DFT results

the reaction Mo(CH2CHCH2)Cp(CO)2* → Mo(CH2CHCH2)Cp(CO)* + CO* on Mo(110) precovered with 1.7 CH2CHCH2 per nm² (surface cell area 1.75 nm²) was studied in r²SCAN+rVV10//rev-vdW-DF2 (remark: the same calculation in rev-vdW-DF2 missed its lab check on clean surfaces' barriers), where its ETS relative to the gas-phase reactant equals -5.24 eV and its transition-state destabilization relative to the clean surface, both energies referenced to the gas (positive = less stable) equals 0.09 eV.
Within RPBE//rev-vdW-DF2, the reaction SiF2(CH3)2* → SiF2CH3* + CH3* on Ru(0001) is found to have an ETS relative to the gas-phase reactant of 1.73 eV.